DFT results

| Compound | Space group | Functional | Result |
|---|---|---|---|
| AgCrTeF2 | P4/mmm | r2SCAN | 11 component of the elastic stiffness tensor in Voigt notation 226 GPa; 12 component of the elastic stiffness tensor in Voigt notation 82.2 GPa; 13 component of the elastic stiffness tensor in Voigt notation 17.4 GPa; 33 component of the elastic stiffness tensor in Voigt notation 80.7 GPa; 44 component of the elastic stiffness tensor in Voigt notation 15.2 GPa; 66 component of the elastic stiffness tensor in Voigt notation 52.6 GPa |
| monoclinic GeP7 | P21/c, #14 | r2SCAN | 46 component of the elastic stiffness tensor in Voigt notation 2.4 GPa |